Calculated properties

| crystal | space group | case | theory | remark | result |
|---|---|---|---|---|---|
| clean (0001) surface of ruthenium | - | reaction RuO4 → RuO3* + O* at a full inhibitor layer of pyridine (bound by pyridine → pyridine*; 2.5 per nm²), 1.57 nm² cell | r²SCAN+rVV10 | not checked against measurements; other bonds change too | reaction energy (from the separated reactants to the adsorbed products) -3.53 eV |
| pristine (0001) face of the α polymorph of Al$_2$O$_3$ | - | ordered monolayer of the alcohol C4H10O (R-OH → RO* + H*, R = butyl, H* on a surface anion), 2.56 molecules per nm², 1 per cell | rev-vdW-DF2 | not checked against measurements | reaction energy per molecule (from the uncoated surface and the gas, negative if favourable) -2.17 eV; reaction energy per area (from the uncoated surface and the gas, negative if favourable) -5.6 eV/nm² |
| pristine (0001) facet of Co | - | ordered monolayer of the phosphonic acid C12H27O3P (R-PO(OH)2 → RPO3* + H2, R = dodecyl), 3.81 molecules per nm², 1 per cell | rev-vdW-DF2 | this kind of calculation missed its lab check; such changes were mostly too negative | change in work function on coating -0.88 eV |
| bare HfO$_2$($\bar{1}$11) slab of the monoclinic polymorph | - | reaction SiMe2(NMe2)2 → SiMe2(NMe2)* + NMe2* (dissociative adsorption), 1.31 nm² cell | rev-vdW-DF2//r²SCAN+rVV10 | not checked against measurements | adsorption energy before reaction (negative if bound) -1.60 eV; reaction energy (from the separated reactants to the product) -1.51 eV; reaction energy (from the separated reactants to the product, at the best site found) -2.17 eV |
| rutile tantalum dioxide | - | r2SCAN structure | LAK + Boltzmann transport with a constant mean free path | the same calculation in r2SCAN missed its lab check; the lattice has imaginary phonons at 295 K in one or more functionals; so anisotropic that a polycrystal's value can lie far from the mean | apparent carrier density from the size of the mean Hall coefficient at 295 K 1.71 ×10²² cm⁻³; Hall mobility at 295 K per nm of mean free path 2.86 cm²/(V s) |
| methylated amorphous SiO2 (a model of SiOCH), with 2.8 Si-CH3 and 1.4 OH per nm² | - | reaction O-H* + Al(iBu)3 → O-Al(iBu)2* + isobutane (Al(iBu)3 = triisobutylaluminium), 1.45 nm² cell, gas at 10 Pa | transition-state theory on r²SCAN+rVV10 | not checked against measurements; one patch of a glass that a learned potential made; the slab may have a lower form | Arrhenius activation energy of desorption of the gaseous product (250 °C) 0.28 eV; log10 of the prefactor of desorption of the gaseous product in s⁻¹ (250 °C) 15.5; log10 of the rate constant of desorption of the gaseous product in s⁻¹ (250 °C) 12.8 |
| a-InGaZnO$_4$ model prepared by cooling at 270 K/ps | - | O atom (neighbours In at 2.06 Å (which has 5 O), In at 2.06 Å (5 O), In at 2.10 Å (5 O); 3.3 Å from the defect) at an O vacancy (charge 0; the missing O was bonded to 2 In and 1 Ga; nearest metals Ga at 1.6 Å, In at 1.7 Å, In at 2.5 Å, In at 3.5 Å and In at 3.5 Å) | r²SCAN | not checked against measurements; a learned potential made the glass; with the core hole its sign may differ | initial-state O 1s binding-energy shift (relative to its element's mean in the defect-free film) -0.34 eV; initial-state O 1s binding-energy shift (relative to the same atom without the defect) 0.26 eV |
| otherwise hydrogen-covered silicon (110) face | - | band of the Si-H stretch of SiH bonded to Ge and two Si (one mode per cell) at the reacting site after the step GeH3* → GeH* + H2(g) (at two bonded surface atoms (Ge-GeH3 and Ge-H)), 1.3 nm² cell | GGA-PBEsol | the product may have lower forms | mean length of the stretching bonds 1.504 Å |
| gas-phase formation of a rearranged NSi$_2$H$_6$⁺ ion via e⁻ + TaCl$_4$(NSi$_2$H$_6$) → TaCl$_4$ + NSi$_2$H$_6$⁺ + 2e⁻ | - | - | B2GP-PLYP-D3(BJ)//ωB97X-D3(BJ) | not checked against measurements | thermochemical threshold energy at 0 K 9.92 eV |
| Re2Al | I4/mmm | off-center C on Re's site | RPBE | not checked against measurements | formation energy relative to that of C's most stable site (extreme Re-rich limit, where a native defect costs no energy) 1.50 eV; formation energy relative to that of C's most stable site (extreme Al-rich limit, where a native defect costs no energy) 0.63 eV; formation energy relative to that of C's most stable site (chemical potentials midway between their two extremes) 1.06 eV |
| gas-phase dissociative ionization e⁻ + n-C3F7OCF=CF2 → CF3CF2CFOCFCF2⁺ + F + 2 e⁻ | - | parent molecule: perfluoro(propyl vinyl ether) | B2GP-PLYP-D3(BJ)//ωB97X-D3(BJ) | this method's mean absolute error is over its lab check's limit | thermochemical threshold energy at 0 K 13.13 eV |
| wurtzite zinc oxide | P6$_3$mc | point defect Mn$_{Zn}$ | HSE | less sure for a partly filled d or f shell; the host's gap may be too narrow; this method missed its lab check | transition level above valence band (+1/0) 1.11 eV; transition level below conduction band (+1/0) 1.43 eV |
| a 5-atom Ru cluster on bare rutile TiO2(110) | - | lowest form found, unreacted with the surface | r²SCAN+rVV10 | this method missed its lab check; depends on the slab's thickness | binding energy per atom against isolated adatoms (positive if bound) 1.74 eV; energy to detach one atom as an isolated adatom 2.54 eV; energy per atom relative to the bulk metal 2.42 eV; binding energy per atom against free atoms (positive if bound) 4.25 eV; energy to split into adsorbed clusters of 3 and 2 atoms 2.60 eV |
| Ge–H bond oxidation in Ge(GeH$_3$)F$_2$-H (Ge cluster model) by aqueous HO$_2$⁻ | - | 3 further explicit waters, etchant at 1 mol/L, multistep oxidation | PBE0-D3(BJ)/SMD//B3LYP-D4 | this method missed its lab check; no saddle was found, so a constrained structure stands in for it | Gibbs energy of the first transition state relative to the separated reactants (Ge-O forms, 25 °C) 21.7 kJ/mol |
| 1st intermediate of aq. In-P cleavage by HF (InCl$_2$(H$_2$O)-PH$_2$, cluster model for InP) | - | 3 further explicit waters, etchant at 1 mol/L, a path on which the metal first binds the new group; at this point: with the bond whole and a new group other than water on the metal | B3LYP-D4/C-PCM | - | In-P distance (bond to the leaving group) 2.504 Å; In-F distance (new bond) 2.109 Å; angle between the new bond and the bond to the leaving group 112 degrees |
| bixbyite indium oxide | - | point defect Cu$_{In}$, on the In site with 6 O neighbours at a mean 2.18 Å, net spin 2 μB at charge 0 and 1 μB at charge -1, in a metastable form at charge -1 | DD-r²SCAN | - | transition level above valence band (0/-1) 2.20 eV; transition level below conduction band (0/-1) 1.32 eV |
| fluorine substituting for oxygen in amorphous indium zinc oxide with In:Zn = 5:1 | - | at an O site originally bonded to Zn at 1.87 Å, Zn at 1.91 Å, In at 2.03 Å, Fermi level at the conduction band minimum, against ½F2 and ½O2 | r²SCAN | a learned potential made the glass; not checked against measurements; one site in one model | formation energy (charge +1) -2.06 eV |
| GeO$_2$ in non-crystalline form | - | reaction Ge-O + H2 → Ge-H + H-O of one molecule with one Ge-O bond, at one 1.77 Å bond picked for a low transition state and for a low product, with the attacked Ge bonded to 4 O, and the leaving O to 2 Ge at an angle of 114° to the bond | PBE0-D3(BJ) on r²SCAN+rVV10 geometries | the same calculation in r2SCAN+rVV10 missed its lab check on reaction energies; a learned potential made the glass; reducing the cations instead may be far more favourable | reaction energy (from the free gas and the empty glass, negative if favourable) -0.80 eV |
| NiAl (nickel monoaluminide) | Pm$\bar{3}$m | Ta_Al at the (112) APB, with a shift of 1/2[11-1] | PBEsol on r²SCAN geometries | not checked against measurements | segregation energy (on the site nearest the fault plane, negative if bound) -0.332 eV |
| polar Pca2₁ phase of HfO$_2$ with 3.12 cat.% Y and 3.12 cat.% Ta | - | stress-free, one quasi-random Hf30YTaO64 cell | r²SCAN+rVV10 | - | mean static permittivity (at fixed strain) 21.3; static permittivity along the long axis a (at fixed strain) 19.0; static permittivity along b (at fixed strain) 23.2; static permittivity along the polar axis c (at fixed strain) 21.7 |
| antiphase boundary in CsCl-type RhAl (plane (3 1 0), displacement 1/2[1 $\bar{1}$ 1]) | - | - | r²SCAN | - | radius of the largest interstitial hole, to the nearest nucleus 1.80 Å |
| Cu$_2$O(100) with 5.6 bridging OH per 100 Å² (model for the native oxide on copper) | - | H2O adsorbed on a full inhibitor layer of aniline (bound by aniline + OH* → C6H6N* + H2O; 4.2 per nm²), 1.43 nm² cell | r²SCAN+rVV10 | - | change in the cell's dipole moment on adsorption (positive if its positive end points outward) 0.11 e Å; zero-point correction to the adsorption energy 0.09 eV; harmonic entropy of adsorption (250 °C, 1 bar) -141 J/(mol K) |
| an adlayer of Al(CH3) on Al-terminated Al3Ta(110) | - | 1.4 nm² cell | rev-vdW-DF2 | not checked against measurements; lies above a mixture of thinner and denser layers in rev-vdW-DF2 | mean formation energy per adsorbate (2.9 per nm², against Al(s), CH4(g) and H2(g)) 0.33 eV; mean formation energy per adsorbate (4.3 per nm², against Al(s), CH4(g) and H2(g)) 0.23 eV |
| In-Ga-Zn oxide (amorphous, 5:1:3 metal atomic ratio) | - | Zn atom (bonded to 5 O; 3.80 Å from the defect) at an O vacancy (charge 0; the missing O was bonded to 3 In and 1 Ga; nearest metals In at 2.0 Å, In at 2.1 Å, In at 2.3 Å, Ga at 2.6 Å and In at 3.5 Å) | r²SCAN | such values missed their lab check; a learned potential made the glass; it may ionize in a larger cell | quadrupole coupling C_Q of ⁶⁷Zn -8.1 MHz; field-gradient asymmetry η 0.37 |